DFT results

[r²SCAN] tetragonal La9Co2Bi9 intermetallic [I4/mmm, #139] (remark: the magnetic order is undecided): net magnetic moment = 0.0 μB per atom